Computed values

Calculations on B at an interstitial site (B_i) in beta-Si3N4 in P6_3/m (BTE-RTA, T = 300 K, q = +1, n_def = 1e20 cm⁻³, carrier-phonon scattering not included) with r2SCAN + T-matrix and Boltzmann transport (remark: this method missed its lab check on dopants that give free carriers; the defect's scattering is probably a little low; this method makes the pure crystal's conductivity far too high) yield a phonon frequency (below which 50% of the heat is carried) of 3.4 THz and a phonon mean free path (below which 50% of the heat is carried) of 430 nm. Calculations on a Ga atom (with a share of the trapped electrons; neighbours O at 1.89, 1.93 and 1.94 Å; nearest metal Zn at 2.82 Å; 1.9 Å from the defect) at an O vacancy (charge 0; the missing O was bonded to 2 In, 1 Ga and 1 Zn; nearest metals Zn at 1.8 Å, Ga at 1.9 Å, In at 2.6 Å, In at 2.6 Å and Ga at 3.3 Å) in a-InGaZnO4 at a low density of 4.75 g/cm³ with r2SCAN ΔSCF (remark: not checked against measurements; a learned potential made the glass) yield a core-level Ga 2p binding-energy shift (relative to its element's mean in the defect-free film) of -0.93 eV. Calculations on Se-substitutional Br in freestanding ML 1T-PtSe2 with HSE06 (remark: a hybrid suits the metal reservoir poorly; not checked against measurements) yield a formation energy when neutral (from solid Br and solid Se) of 0.81 eV. With PBEsol, we obtain for ZrRu3C in Pm-3m (structure optimized with r2SCAN) a ballistic conductance per area (across the (001) plane) of 0.499 ×10¹⁵ S/m², a ballistic conductance per area (across the (110) plane) of 0.459 ×10¹⁵ S/m² and a ballistic conductance per area (across the (111) plane) of 0.470 ×10¹⁵ S/m². With HSE06+rVV10 on r2SCAN+rVV10 geometries, we obtain for one Pd atom on a free-standing pristine HfS2 monolayer with the octahedral 1T structure (remark: not checked against measurements; may not be converged) a barrier to pass through the sheet from where it lands of 2.98 eV. With r2SCAN, we obtain for H_i in a-In-Ga-Zn-O (In:Ga:Zn = 1:1:4) (remark: a learned potential made the glass; not checked against measurements; the RPA puts such levels lower in energy; some of its traps are shallow in r2SCAN, and may ionise in a larger cell) a standard deviation over samples of the transition level (+1/-1, between each charge's most stable site) of 0.27 eV. Calculations on N on O's site in HfSiO4 in I41/amd (charge 0, spin 1/2, about Cs symmetry, nucleus: Hf with 7 O at 2.10 to 2.29 Å and 1 N at 2.16 Å, 2.16 Å from the atom with the most spin) with PBEsol on HSE06 geometries yield a net spin on the atom (in its Voronoi cell) of -0.002 electrons. With B2GP-PLYP-D3(BJ)//ωB97X-D3(BJ), we obtain for the gas-phase dissociative electron attachment e⁻ + InClBr → InBr + Cl⁻ (remark: not checked against measurements) a thermochemical threshold energy at 0 K of -1.69 eV.